We ran DFT (PBEsol) on diffusion of the pair of substitutional W and a vacancy on Al sites along the Σ5 (310)[001] symmetric tilt grain boundary in L12 Al3Sc (remark: not checked against measurements) and found that its migration barrier Em, [001] direction is 2.86 eV, its migration barrier Em, [1-30] direction is 4.14 eV, its lowest-direction migration energy relative to bulk is 0.63 eV and its migration barrier in the easiest direction minus the bulk's, plus the segregation energy is -1.83 eV.

When diffusion of the pair of substitutional Cl and a vacancy on Rh sites along the Σ5 (310)[001] symmetric tilt grain boundary in CsCl-type RhAl is calculated with RPBE (remark: not checked against measurements), the migration barrier Em, [001] direction is 1.91 eV, the migration barrier Em, [1-30] direction is 4.11 eV, the lowest-direction migration energy relative to bulk is -1.47 eV and the migration barrier in the easiest direction minus the bulk's, plus the segregation energy is -3.40 eV.